Computed values

Calculations on rhombohedral yttrium lutetium aluminum sulfide Y2LuAlS6 (space group R3, No. 146) with DFT-HSE06 yield a theoretical E_gap of 3.2 eV.
Calculations on tetragonal lanthanum cobalt phosphide LaCoP (space group I41md, No. 109) with PBEsol+DMFT yield a theoretical E_gap of 0.0 eV.
With r2SCAN+D3(BJ), we obtain for rhombohedral ordered In0.2Ga0.8N (space group R3m, No. 160) a theoretical E_gap of 1.0 eV. As measured, In0.2Ga0.8N (alloy, P63mc) has a band gap of 2.4 eV (film, 298 K, n-type, corrected for Fermi energy using interpolated electron mass, resonant Raman scattering).
With DFT-HSE06, we obtain for cubic rhodium gallium germanide Rh2GaGe (space group Fm-3m, No. 225) a theoretical E_gap of 0.0 eV.
Calculations on trigonal CaBeSbH (space group P3m1, No. 156) with DD-r2SCANH yield a theoretical E_gap of 2.0 eV.
With rSCAN, we obtain for cubic intermetallic TiTaWAl (space group F-43m, No. 216) a theoretical E_gap of 0.0 eV.
With DFT (LDA), we obtain for monoclinic TiGeO4 (space group P2/c, No. 13) (in the SnGeO4 lattice) a theoretical E_gap of 2.0 eV.
Calculations on monoclinic CsRb3AuICl2 (space group Pm, No. 6) with DFT-HSE06 yield a theoretical E_gap of 3.7 eV.
Calculations on orthorhombic In3SbP3As (space group Amm2, No. 38) with DFT-PBEsol yield a theoretical E_gap of 0.0 eV.
Calculations on tetragonal strontium zinc tin germanide SrZn2SnGe (space group I4mm, No. 107) with DFT-HSE06 yield a theoretical E_gap of 0.0 eV.
Calculations on tetragonal ZnGa2SiN4 (space group I-42m, No. 121) with TASK yield a theoretical E_gap of 3.7 eV.
With DFT-HSE06, we obtain for tetragonal TiSiO4 (space group I-4m2, No. 119) a theoretical E_gap of 5.8 eV.
Calculations on stannite Cu2ZnGeS4 with DFT-HSE06 yield a theoretical E_gap of 1.7 eV. When it is measured, the band gap is 2.25 eV (stannite, 300 K, direct).
With DFT-PBEsol, we obtain for tetragonal LiLa2AuO2Se2 (space group P-4m2, No. 115) (ε_biax = +2.4% in the (001) plane, all other strains zero) a theoretical E_gap of 1.1 eV.
Calculations on triclinic K2In2SiGe3O12 (space group P1, No. 1) with DFT-HSE06 yield a theoretical E_gap of 4.6 eV.
With DFT-r2SCAN, we obtain for SnZn3SSe3 (space group Pmm2) a theoretical E_gap of 0.6 eV.
With vdW-DF3-opt2, we obtain for CoInSi (space group P21/m) (+3% biaxial strain in the (010) plane) a theoretical E_gap of 0.0 eV.
With DFT-HSE06, we obtain for cubic lanthanum platinum antimonide LaPtSb (space group F-43m, No. 216) (in the LaNiSb lattice) a theoretical E_gap of 1.1 eV.
Calculations on cubic ordered MgS0.25Se0.75 (space group Pm-3m, No. 221) with optPBE-vdW yield a theoretical E_gap of 2.0 eV.
With rSCAN, we obtain for tetragonal intermetallic Nb3Mn2Ag (space group P4/mmm, No. 123) a theoretical E_gap of 0.0 eV.
With DFT-HSE06, we obtain for tetragonal intermetallic IrNiSn4 (space group P4/mmm, No. 123) a theoretical E_gap of 0.0 eV.
With DFT-PBEsol, we obtain for Ba2PdH4 (space group I4/mmm) (on the lattice of Ca2PdH4) a theoretical E_gap of 0.5 eV.
Calculations on CrCoNi3 (space group Cm) with HSE12s yield a theoretical E_gap of 0.0 eV.
With DFT-r2SCAN, we obtain for orthorhombic intermetallic Mg2Cu2Al (space group Immm, No. 71) a theoretical E_gap of 0.0 eV.
Calculations on tetragonal ordered Zn0.4Mg0.6Te (space group I-4m2, No. 119) with B3PW91 yield a theoretical E_gap of 2.9 eV.
With DFT-PBEsol, we obtain for trigonal Ge2Si3C3 (space group P3m1, No. 156) (+4.5% shear, axes [11-20] and [1-100]) a theoretical E_gap of 0.0 eV.
Calculations on tetragonal scandium rhodium platinum boride ScRh2PtB (space group P4/mmm, No. 123) (in the ScRh2NiB lattice) with DFT-HSE06 yield a theoretical E_gap of 0.0 eV.
With DFT-PBEsol, we obtain for monoclinic sodium tin zirconium telluride Na2SnZrTe4 (space group P2/m, No. 10) a theoretical E_gap of 0.0 eV.
With DFT-HSE06, we obtain for zircon-type HfSiO4 ((110) biaxial strain, ε = +1%) a theoretical E_gap of 7.2 eV. Experimentally, unstrained HfSiO4 (amorphous) has a band gap of 6.0 eV.
Calculations on Pd2Pt2Ge (space group Pm) with DFT-HSE06 yield a theoretical E_gap of 0.0 eV.
Calculations on In4NP2As (space group Pm) with BLYP yield a theoretical E_gap of 0.0 eV.
With DFT-PBEsol, we obtain for orthorhombic intermetallic Mo3Al5 (space group Fmm2, No. 42) (in the Ti3Al5 lattice) a theoretical E_gap of 0.0 eV.